compound & space group & case & functional & remark & result \\
\hline
bare AlSb(110) surface & - & reaction GaCl(g) → GaCl* (adsorption of a growth species), 1.61 nm² supercell & ωB97M-V//r2SCAN+rVV10 & not checked against measurements & adsorption energy (negative if bound) -1.46 eV \\
amorphous In-Ga-O with In:Ga = 1:1 & - & H atom (neighbours Ga at 1.67 Å (which has 3 O), In at 1.84 Å (4 O); nearest O at 2.38 and 2.45 Å) at interstitial H (charge -1; as H on metal; nearest metals Ga at 1.7 Å, In at 1.8 Å, Ga at 2.7 Å, In at 3.1 Å and Ga at 3.3 Å) & LAK on r2SCAN geometries & such values missed their lab check, which had only other elements; a learned potential made the glass; usually not the lowest form at this charge; includes a lasting rearrangement of the glass & quadrupole coupling C_Q of ²H 0.091 MHz; field-gradient asymmetry η 0.18 \\
SiCl$_2$CH$_3$* → CH$_3$* + SiCl$_2$* on Si-terminated Mo$_5$Si$_3$(110) & - & - & RPBE//rev-vdW-DF2 & not checked against measurements & reaction energy (each species adsorbed separately) -0.11 eV \\
hydroxylated hexagonal La$_2$O$_3$(0001) surface with 10.0 OH/nm² & - & reaction O-H* + InMe3 → O-InMe2* + CH4 (first ligand exchange), 1.20 nm² supercell & r2SCAN+rVV10 & this method missed its lab check on barriers; other bonds change too & reverse barrier (from the adsorbed products) 1.30 eV \\
corundum (alumina) & - & substitutional carbon on the aluminum site paired with substitutional hafnium on the aluminum site, q = +2 & DFT (r2SCAN) & - & Bader charge of O (mean over 2 atoms 4.3 Å from the defect's centre) -1.67 e \\
molybdenum phosphide & P$\bar{6}$m2, hexagonal & substitutional zinc on the phosphorus site & DFT (r2SCAN) & - & Bader charge of Zn -0.16 e; magnetic moment of Zn 0 μB; relaxation volume 2.1 Å³; shortest Zn-Mo distance 2.53 Å; shortest Zn-P distance 3.13 Å \\
amorphous In-Ga-Zn oxide (In:Ga:Zn = 1:1:2) & - & O atom (neighbours Zn at 1.91 Å (which has 3 O), Ga at 1.92 Å (4 O), In at 2.22 Å (6 O), Zn at 2.30 Å (3 O); 2.72 Å from the defect) at an O vacancy holding one H (charge -1; as H on metal; the missing O was bonded to 1 In and 3 Zn; nearest metals Zn at 1.7 Å, In at 1.8 Å, Zn at 2.2 Å, Zn at 2.5 Å and Zn at 3.5 Å) & DFT (r2SCAN) & not checked against measurements; a learned potential made the glass; it may ionize in a larger cell; metals trap two of the electrons, and in HSE06 such forms are almost never as stable as charge +1; without the cell's charged background, about 0.2 eV higher per unit of positive charge; with the core hole its sign may differ & initial-state O 1s binding-energy shift (relative to its element's mean in the defect-free film) 0.44 eV; initial-state O 1s binding-energy shift (relative to the same atom without the defect) 0.30 eV \\
S_ad on the (111) face of Pt & - & S coverage 2.1 atoms/nm², lowest-energy site & rev-vdW-DF2 & - & vibrational frequency of S in the fixed host (lowest of three modes) 264 cm⁻¹; vibrational frequency of S in the fixed host (middle of three modes) 266 cm⁻¹; vibrational frequency of S in the fixed host (highest of three modes) 341 cm⁻¹ \\
reaction SiH$_3$N(CH$_3$)$_2$* → N(CH$_3$)$_2$* + SiH$_3$* on Si-terminated NbSi$_2$(10$\bar{1}$2) whose surface already holds 3.9 CH$_3$O per nm² & - & supercell area of 1.53 nm² & harmonic transition-state theory on rev-vdW-DF2 & this method missed its lab check on clean surfaces' barriers; an adsorbed state may be short-lived; only an estimate, as no saddle converged; may be too fast, as any rise to the separated fragments isn't counted; further bonds break past the saddle & log10 of the forward rate constant in s⁻¹ (200 °C) 11.7; log10 of the forward rate constant in s⁻¹ (300 °C) 11.9; log10 of the forward rate constant in s⁻¹ (400 °C) 12.0 \\
clean monoclinic ZrO$_2$($\bar{1}$11) surface & - & ligand transfer O* + PCl3 → O-PCl2* + Cl*, which hands Cl to a top Zr atom (originally bonded to 6 O), 1.33 nm² supercell & rev-vdW-DF2//r2SCAN+rVV10 & not checked against measurements; a higher saddle may lie on the way; a lower path may exist; other bonds change too; the saddle may be that of another motion & activation barrier (from an intermediate) 1.16 eV; transition-state energy (relative to the separated reactants) 0.26 eV; reverse barrier (from an intermediate) 2.92 eV; overall barrier (largest rise from any state to a later one) 1.16 eV \\
tin dioxide & P4$_2$/mnm, tetragonal & cleavage fracture on (101) planes, rutile structure, cleaved between atomic layers 1.03 Å apart, both surfaces O-terminated & DFT (r2SCAN) & on a k-mesh that may miss the band edges & computed band gap (at a rigid opening of 0.15 Å) 1.56 eV; computed band gap (at a rigid opening of 0.3 Å) 1.34 eV; computed band gap (at a rigid opening of 0.45 Å) 1.12 eV; computed band gap (at a rigid opening of 0.6 Å) 0.93 eV; computed band gap (at a rigid opening of 0.8 Å) 0.76 eV; computed band gap (at a rigid opening of 1.05 Å) 0.65 eV \\
amorphous In-Ga-O with In:Ga = 1:5 & - & O atom (bonded to 3 Ga; 3.41 Å from the defect) at interstitial H (charge -1; as a hydroxyl; nearest metals Ga at 2.3 Å, Ga at 2.5 Å, Ga at 2.6 Å, Ga at 2.7 Å and Ga at 2.7 Å) & DFT (r2SCAN) & such values missed their lab check; a learned potential made the glass; metals trap two of the electrons, and in HSE06 such forms are almost never as stable as charge +1; includes a lasting rearrangement of the glass & quadrupole coupling C_Q of ¹⁷O 5.12 MHz; field-gradient asymmetry η 0.29 \\
Si(111), with one H on each top Si atom & - & etch step (*Si)3Si(OH) + H2O2(g) → (*Si)2Si(OH)2 + *Si(OH) (H2O2 breaking the Si-Si back bond), 1.15 nm² cell & HSE06-D3(BJ)//r2SCAN+rVV10 & its k-points omit Γ, so the gap may be too wide & computed gap of the thin slab with its surface states (before the step) 1.84 eV; highest occupied level of the slab (before the step, relative to vacuum) -5.22 eV; lowest unoccupied level of the slab (before the step, relative to vacuum) -3.38 eV; computed gap of the thin slab with its surface states (after the step, with any gaseous product gone) 1.95 eV; highest occupied level of the slab (after the step, with any gaseous product gone, relative to vacuum) -5.41 eV; lowest unoccupied level of the slab (after the step, with any gaseous product gone, relative to vacuum) -3.46 eV \\
Ga vacancy with added 2 H near the interface of pseudomorphic Al0.25Ga0.75N on GaN(0001) & - & 4.2 Å into the Al0.25Ga0.75N from interface 1, the Ga face, (0001), of GaN against Al0.25Ga0.75N & hybrid DFT (HSE06) & one site in one model; a broken-symmetry spin state; not checked against measurements & binding energy (positive if bound) relative to 2 free H atoms (charge +1 before and after) 9.46 eV \\
zinc-blende ZnS & - & substitutional phosphorus on the sulfur site, μ$_{tot}$(q = 0) = 1 μB, μ$_{tot}$(q = -1) = 0 μB & DD-r2SCAN & such barriers missed their lab check, and real ones can be far lower & classical capture barrier from the configuration-coordinate curves (electron capture at charge 0) 1.65 eV; Marcus capture barrier (hole capture at charge -1) 0.15 eV \\
SiO2 on Si(110) & - & O atom (bonded to 2 Si at 1.60 to 1.65 Å with an angle of 159°; 2.9 Å from the defect's centre; 0.4 Å into the amorphous SiO2 from the interface) at interstitial H (charge -1; 1.1 Å into the amorphous SiO2 from the interface) in a stack & r2SCAN ΔSCF on HSE06 geometries & atoms' shifts narrowly missed their lab check; one small model of the interface & core-level O 1s binding-energy shift (relative to the mean line inside the amorphous SiO2 without the defect) -1.47 eV \\
Pmc21 MgZnO$_2$ doped with 2.6×10^21 cm^-3 H on O sites (6.25% substitution) & - & ordered alloy, periodic array of neutral dopants, site beside 2 Mg and 2 Zn, at the undoped r2SCAN lattice, site symmetry m, no spin-orbit coupling & TASK on r2SCAN geometries & the same calculation in HSE06 missed its lab check; another form is close in energy, and other methods may prefer it & rise of the absorption edge (undoped host with as many electrons in rigid bands) 1.508 eV; optical effective mass (undoped host with as many electrons in rigid bands) 0.599 m_e; unscreened plasma energy (undoped host with as many electrons in rigid bands) 2.47 eV \\
Ni(Me-amd)2 adsorbed on Ni/Si-terminated NiSi(111) precovered with 5.2 Cl per nm² & - & 1.54 nm² cell, Me-amd: N,N'-dimethylacetamidinate & rev-vdW-DF2 & the layer rearranges into a higher form than its reference, and a lower one may exist; the search may have missed a lower arrangement of the layer & net Bader charge on the adsorbate -1.29 e; work function change on adsorption -1.49 eV; highest harmonic wavenumber of the adsorbate 3079 cm-1 \\
2H-MoTe2 (P63/mmc) with Si on 2.08% of the Te sites (5.4×10²⁰ cm⁻³) & - & bulk layered crystal, periodic array of neutral dopants, at the undoped r2SCAN+rVV10 lattice, no spin-orbit coupling & r2SCAN on r2SCAN+rVV10 geometries & not checked against measurements & shift on doping of the lowest level into which the conduction band edge splits -0.009 eV; spectral weight of the lowest level into which the conduction band edge splits 80 %; shift on doping of the second-lowest level into which the conduction band edge splits 0.055 eV; spectral weight of the second-lowest level into which the conduction band edge splits 10 % \\
hafnium nitride & Fm$\bar{3}$m, cubic & ruthenium on a hafnium site at a coherent twin boundary on (111) passing through the cation plane & RPBE on r2SCAN geometries & not checked against measurements; the reference site may not be converged; a lower structure may be missing & segregation energy (on the site nearest the fault plane, negative if bound) -0.206 eV \\
zinc-blende gallium arsenide & - & arsenic antisite on the gallium site paired with a gallium vacancy defect, μ$_{tot}$(q = 0) = 1 μB, μ$_{tot}$(q = -1) = 0 μB & DFT (r2SCAN) & depends on the cell's size; such values missed their lab check & relaxation energy (charge 0, from the geometry of charge -1) 0.07 eV; Huang Rhys factor (charge 0, from the geometry of charge -1) 5.2; effective phonon energy (charge 0, along the 0/-1 configuration coordinate) 12 meV; relaxation energy (charge -1, from the geometry of charge 0) 0.09 eV; Huang Rhys factor (charge -1, from the geometry of charge 0) 6.2; effective phonon energy (charge -1, along the 0/-1 configuration coordinate) 14 meV \\
a bilayer of α-In2Se3-type In2Te3 (fourfold side up) on α-In2Se3-type In2Te3 (fourfold side down) midway between AbBcA BcAaB and AbBcA CaBbC stacking & - & sites lettered from the bottom, anions in capitals & rev-vdW-DF2 & not checked against measurements; a layer's own planes slip at some shifts, so it may keep its form only by symmetry; a layer's own planes begin to slip between the stable stackings; sensitive to the choice of valence shells & energy relative to AbBcA BcAaB stacking 47.94 meV per unit cell \\
amorphous Ga-Zn-O with Ga:Zn = 1:2 & - & O atom (bonded to 2 Ga and 1 Zn; 3.41 Å from the defect) at an O vacancy (charge +2; the missing O was bonded to 1 Ga and 2 Zn; nearest metals Zn at 1.9 Å, Ga at 2.2 Å, Zn at 2.6 Å, Ga at 3.2 Å and Ga at 3.9 Å) & DFT (r2SCAN) & not checked against measurements; a learned potential made the glass; includes a lasting rearrangement of the glass; without the cell's charged background, about 0.2 eV higher per unit of positive charge; with the core hole its sign may differ & initial-state O 1s binding-energy shift (relative to its element's mean in the defect-free film) 0.27 eV; initial-state O 1s binding-energy shift (relative to the same atom without the defect) 0.33 eV \\
HZO & Pc, monoclinic & substitutional magnesium on the hafnium site paired with an oxygen vacancy defect, polar orthorhombic phase, Hf and Zr in alternate (001) planes, charge -1, spin 1/2, on the O site with 2 Hf and 1 Zr at a mean 2.11 Å, about C1 symmetry, nucleus: Zr with 7 O at 2.04 to 2.28 Å, 3.54 Å from the atom with the most spin & hybrid DFT (HSE06) & the isotropic part is numerically unsure by about 3 MHz; the isotropic part lacks core polarization & principal ⁹¹Zr hyperfine value (smallest in size) -12.3 MHz; principal ⁹¹Zr hyperfine value (middle in size) -13.3 MHz; principal ⁹¹Zr hyperfine value (largest in size) -14.6 MHz \\
amorphous In-Zn oxide (In:Zn = 1:5) & - & O atom (neighbours Zn at 1.99 Å (which has 4 O), Zn at 2.00 Å (4 O), Zn at 2.07 Å (4 O), In at 2.33 Å (6 O), In at 2.34 Å (6 O)), defect-free, quenched sample 5, 1 eV broadening, energy scale calibrated to ZnO's measured peak & r2SCAN with half a core hole & such values missed their lab check; a learned potential made the glass & onset of the O K-edge absorption (where the cross-section reaches 0.25 Mb) 532.01 eV; centroid of the O K-edge absorption (over 528 to 548 eV) 538.49 eV; peak energy of the O K-edge absorption (1st of 2 peaks) 534.3 eV; peak energy of the O K-edge absorption (2nd of 2 peaks) 537.7 eV \\
Ta$_2$O$_5$ glass & - & reaction Ta-O + HCl → Ta-Cl + H-O of one molecule with one Ta-O bond, for cleavage of one 1.89 Å bond selected for a low transition-state energy, where the attacked Ta has 5 O neighbors and the departing O has 2 Ta neighbors, with an Ta–O–Ta angle of 160° & r2SCAN+rVV10 & barely checked against measurements; a learned potential made the glass; probably about 0.2 eV too low, to judge by coupled cluster on molecules; the search is unsure in glasses with a metal; the attacked bond doesn't fully break; a higher saddle may lie on the way & transition-state energy (relative to the free gas and the empty glass) 0.29 eV; activation barrier (from the molecule's lowest state beside the bond) 0.24 eV \\
intermediate in the aqueous cleavage of the Y-O bond of Y(OH)2(H2O)-OSi(OH)3 (a cluster model of a silicate of Y) by HF & - & 3 further explicit waters, etchant at 1 mol/L, a path on which the metal first binds the new group; at this point: with the bond whole and a new group other than water on the metal & ωB97M-V/SMD//B3LYP-D4 & - & Y-O Wiberg bond order (bond to the leaving group) 0.60; intrinsic atomic orbital charge on the central Y 1.44 e; intrinsic atomic orbital charge on the leaving O -1.01 e; Y-F Wiberg bond order (new bond) 0.61 \\
ditungsten carbide & P$\bar{3}$1m, trigonal & oxygen in an interstitial position, p(O$_2$) = 1 bar, compound formation neglected & PBEsol on rescaled r2SCAN geometries & not checked against measurements; beyond the dilute limit, so only a formal value & log10 of the solubility in O atoms per host atom (100 °C) -1.2 \\
reaction Ir(MeCp)(cod)* → Ir(cyclo[C(CH2)CHCHCHCH])(cod)* + H* on Ir(111) precovered with 3.7 NH per nm² & - & 1.61 nm² cell, cod: 1,5-cyclooctadiene & r2SCAN+rVV10//rev-vdW-DF2 & the same calculation in rev-vdW-DF2 missed its lab check on clean surfaces' barriers; the layer has a lower arrangement that the search missed; the search may have missed a lower arrangement of the layer; any barrier to entering the layer is left out & energy of the transition state relative to the gas-phase reactant -0.21 eV \\
amorphous InGaZnO_x (In/Ga/Zn molar ratio 1/2/1) & - & Ga atom (bonded to 4 O; 3.06 Å from the defect) at an O vacancy (charge 0; the missing O was bonded to 2 Ga and 1 Zn; nearest metals Ga at 1.6 Å, Ga at 1.9 Å, Zn at 2.6 Å, Ga at 3.0 Å and Ga at 3.1 Å) & LAK on r2SCAN geometries & such values missed their lab check; a learned potential made the glass & quadrupole coupling C_Q of ⁷¹Ga 8.8 MHz \\
bare Al(111) & - & ordered monolayer of the thiol C11H24OS (R-SH → RS* + ½ H2, R = 11-hydroxyundecyl), 4.84 molecules per nm², 1 per cell & BEEF-vdW on rev-vdW-DF2 geometries & this kind of calculation missed its lab check; such changes were mostly too negative; a thicker slab binds a little more weakly & change in work function on coating -0.63 eV \\
gaseous BH(CO) & - & name: carbonylhydridoboron & G0W0@ωB97X-D3(BJ)//ωB97X-D3(BJ) & not checked against measurements & binding energy of occupied level 7 (counted from the highest, with levels of like energy grouped) 17.9 eV; binding energy of occupied level 8 (counted from the highest, with levels of like energy grouped) 20.5 eV; binding energy of occupied level 9 (counted from the highest, with levels of like energy grouped) 22.1 eV; binding energy of occupied level 10 (counted from the highest, with levels of like energy grouped) 34.2 eV \\